Computed values

compound & case & functional & d$_{TS}$(O-H), breaking bond [Å] & TS imaginary mode frequency with a frozen slab (absolute value) [cm-1] & total net Bader charge of the adsorbed species in the TS geometry [e] & E$_{ZPE}$(TS) − E$_{ZPE}$(IS) [eV] \\
\hline
CH$_3$CH$_2$OH* → CH$_3$CH$_2$O* + H* on Rh(111) already carrying 3.0 × 10¹⁴ PF$_3$/cm² & 1.01 nm² cell & rev-vdW-DF2 & 1.52 & 862 & -0.22 & -0.25 \\